DFT results

1. HfZrO4 (space group Pc), La on Hf's site next to Ti on Hf's site, an ordered alloy: HSE06 (remark: the host may rearrange around La_Hf–Ti_Hf(+2); the host may rearrange around La_Hf(+2); the host may rearrange around Ti_Hf(+2)) E_b (Fermi level at the host's own trapped hole's level, positive means attraction) 0.17 eV
2. Ni₂Pd₅ (space group I4/mmm), (107) slab, top layer NiPd₂, then Pd: r2SCAN surface energy 1.63 J m-2
3. C₅H₅AgClN₃O₃ (space group P2₁2₁2), O-site F (F_{O}), 4c lattice site at (0.13, 0.4, 0.53) in reduced coordinates: r²SCAN+rVV10 with HSE06 band edges trap level E_t − E_v (+/0) 0.24 eV, trap depth E_c − E_t (+/0) 3.48 eV, trap level E_t − E_v (0/−) 1.23 eV, trap depth E_c − E_t (0/−) 2.49 eV
4. 24R-silicon carbide (space group R3m), C-site Al (Al_{C}), Wyckoff position 3a (0, 0, 0.24): r²SCAN with HSE06 band edges (remark: further charges may be stable) zero-phonon line (ZPL) for hole capture at q = -1 2.25 eV, E_rel (h⁺ capture at q = -1) 0.32 eV, mean energy of the phonons coupled to hole capture by a centre of charge -1 91 meV, Huang–Rhys factor S (lower bound, hole capture, q = -1) 3.5, classical nonradiative hole-trapping barrier (defect charge -1 before capture) 2.97 eV, luminescence band maximum for radiative capture of a hole by the defect with charge -1 1.94 eV